Calculated properties

r²SCAN gives V5W5Cr2 (C2/m) a states at the Fermi level of 0.64 per eV per atom.

r²SCAN gives tetragonal Al2ZnPtSr (No. 107) a volume of 20.3 Å³/atom.

r²SCAN gives ScMgRu (Cmcm) an absorption of a small sphere in water (400 to 700 nm) of 14 μm²/μm³ and an absorption of a small sphere in water (700 to 1350 nm) of 6.0 μm²/μm³.

r²SCAN gives tetragonal Ni6CoFe (No. 123) a colour CIELAB (L*) of 86, a colour CIELAB (a*) of 1, a colour CIELAB (b*) of 1 and a colour CIELAB (C*) of 1.